DFT results

1. SiO₂/Si(001) stack (structure 3), Si atom (bonded to 2 O at 1.67 Å, 1 B at 1.95 Å and 1 Si at 2.39 Å; bonded to the added B; 0.4 Å into the amorphous SiO2 from the interface) at a Si dangling bond (backed by three Si, a centre of the Pb family) with B in place of the Si (charge -1; spin moment 1 μB; 1.1 Å into the Si from the interface) in a stack: HSE (remark: one small model of the interface) intrinsic-atomic-orbital (IAO) charge of Si (ground state) 1.18 e